Simulation summary

The (001) surface of La2Sn5 (Cmmm) (ending in 7 Sn over La4Sn3 and, on the other side, ending in La4Sn3 over 7 Sn) was studied in DFT (r2SCAN), where its mean specific surface energy equals 0.86 J m-2 and its mean direction-averaged surface stress (tensile positive) equals 1.0 N/m.

Within r2SCAN with HSE06 band edges, an interstitial H atom in orthorhombic perovskite strontium tin oxide (Pnma) (at the allowed chemical potentials that minimize its formation energy) is found to have a formation energy at the VBM for charge state +1 of -1.61 eV and a formation energy at the VBM for charge state 0 of 1.90 eV.

A S substitutional on F in yttrium indium fluoride YInF6 (Fm-3m) was studied in hybrid DFT (HSE06) (remark: further charges may be stable), where its transition level (+3/+1) above Ev equals 2.32 eV, its transition level (+3/+1) below Ec equals 5.97 eV, its donor level (+1/0) above Ev equals 3.86 eV, its donor level (+1/0) below Ec equals 4.43 eV, its acceptor level (0/−1) above Ev equals 5.14 eV and its acceptor level (0/−1) below Ec equals 3.16 eV.

Within DFT (r2SCAN), the (1 1 0) surface of zirconium nickel arsenide ZrNi4As2 (P42/mnm) (outermost layer a half-occupied layer of Ni, subsurface Ni2As and, on the other side, outermost layer a half-occupied layer of Ni, subsurface Zr2As2) is found to have a mean specific surface energy of 1.62 J m-2 and a mean direction-averaged surface stress (tensile positive) of 2.5 N/m.

O on Sb's site in GaAlSb2 (P-4m2) (in the growth that favours it most) was studied in r2SCAN+rVV10 with HSE06 band edges (remark: further charges may be stable), where its formation energy at the VBM for charge state +1 equals 2.79 eV, its formation energy at the VBM for charge state 0 equals 3.44 eV and its formation energy at the VBM for charge state -1 equals 3.80 eV.

Ni on V's site in V2O5 (C2/m) was studied in r2SCAN+rVV10 with HSE06 band edges (remark: further charges may be stable), where its zero-phonon line for hole capture in charge state +1 equals 2.01 eV, its relaxation energy for hole capture in charge state +1 equals 1.31 eV, its mean phonon energy Eph for capture of a hole by the +1 charge state equals 53 meV and its classical barrier ΔEb for non-radiative hole capture in the +1 charge state equals 0.09 eV.

Within DFT (r2SCAN), the (01-12) surface of erbium rhodium silicide Er2Rh3Si (R-3m) (outermost layer Er, subsurface 2 Rh) is found to have an E_vac − EF of 3.3 eV.

Within DFT (r2SCAN), the (0 1 0) surface of LaRh intermetallic (Cmcm) (outermost layer La, subsurface Rh) is found to have a surface relaxation Δz of the outer La atoms (relative to the slab center, outward positive) of 0.00 Å.